Computed values

K2LiAsF6 (Fm-3m, #225) / r2SCAN / nearest neighbours (Li–F): 2.04 Å / nearest neighbours (As–F): 2.05 Å / nearest neighbours (K–F): 2.89 Å
Li3CuV4O12 (C2) / r2SCAN / nearest neighbours (V–O): 1.65 Å / nearest neighbours (Cu–O): 1.93 Å / nearest neighbours (Li–O): 1.97 Å
Zr5In3B (P63/mcm, #193) / r2SCAN / nearest neighbours (Zr–B): 2.43 Å / nearest neighbours (Zr–Zr): 2.87 Å / nearest neighbours (Zr–In): 2.98 Å
Mg2ZrRh (P4mm, #99) / r2SCAN / nearest neighbours (Zr–Rh): 2.72 Å / nearest neighbours (Mg–Rh): 2.82 Å / nearest neighbours (Mg–Mg): 3.09 Å
CsCuS4 (P212121, #19) / r2SCAN+rVV10 / nearest neighbours (S–S): 2.05 Å / nearest neighbours (Cu–S): 2.27 Å / nearest neighbours (Cs–S): 3.46 Å
ScNi4In8 (I4/mmm, #139) / r2SCAN / nearest neighbours (Ni–In): 2.70 Å / nearest neighbours (Sc–In): 2.99 Å
SrMnS2 (Cmcm, #63) / r2SCAN / nearest neighbours (Mn–S): 2.37 Å / nearest neighbours (Sr–S): 3.01 Å
C9H21AuBr5P (Cc, #9) / r2SCAN+rVV10 / nearest neighbours (C–H): 1.09 Å / nearest neighbours (C–P): 1.83 Å / nearest neighbours (Au–P): 2.35 Å / nearest neighbours (Br–Br): 2.40 Å / nearest neighbours (Au–Br): 2.43 Å
SrCaMg2Sn2 (P-3m1) / r2SCAN / nearest neighbours (Mg–Sn): 2.87 Å / nearest neighbours (Ca–Mg): 3.24 Å / nearest neighbours (Sr–Sn): 3.58 Å
La4CoPt3 (Pmm2) / r2SCAN / nearest neighbours (Co–Pt): 2.94 Å / nearest neighbours (La–Co): 2.94 Å / nearest neighbours (Pt–Pt): 3.00 Å / nearest neighbours (La–Pt): 3.04 Å
La2NiRhSi4 (Amm2, #38) / r2SCAN / nearest neighbours (Ni–Si): 2.36 Å / nearest neighbours (Rh–Si): 2.36 Å / nearest neighbours (Si–Si): 2.42 Å / nearest neighbours (La–Si): 3.16 Å
Cu3Au5 (P4/mmm, #123) / r2SCAN / nearest neighbours (Cu–Au): 2.68 Å
Y4RuAu3 (P4/mmm, #123) / r2SCAN / nearest neighbours (Y–Ru): 2.98 Å / nearest neighbours (Y–Au): 3.08 Å
BaPd4In6 (I-42m, #121) / r2SCAN / nearest neighbours (Pd–In): 2.67 Å / nearest neighbours (Ba–Pd): 3.42 Å
Fr2TlAuCl6 (Fm-3m, #225) / r2SCAN+rVV10 / nearest neighbours (Au–Cl): 2.59 Å / nearest neighbours (Tl–Cl): 2.70 Å / nearest neighbours (Fr–Cl): 3.74 Å
K2NaNpBr6 (P21/c) / r2SCAN+U / nearest neighbours (Np–Br): 2.90 Å / nearest neighbours (Na–Br): 2.95 Å / nearest neighbours (K–Br): 3.30 Å